Calculated properties

adsorbate-free Si(001)-(2x1), band of the antisymmetric B-H stretch of BH2 bonded to Si (one mode per cell) at the reacting site after the step BH3(g) → BH2* + H* (at the two atoms of one dimer (bare Si and bare Si)), computational cell 2.4 nm² in area / rev-vdW-DF2 (remark: the product may have lower forms) / mean length of the stretching bonds 1.201 Å
amorphous SiO2 with 4.1 OH per nm², band of the antisymmetric Si-O stretch of O bonded to two Si (the higher in wavenumber of 2 such; one mode per cell) at the reacting site after the step O-H* + O-SiMe2(NMe2)* → (O)2SiMe2* + HNMe2 (earlier: SiMe2(NMe2)2 binds at O-H and loses NMe2 as HNMe2), 1.5 nm² cell / DFT (PBEsol) (remark: one small patch, and a learned potential made the glass; the product may have lower forms) / mean length of the stretching bonds 1.643 Å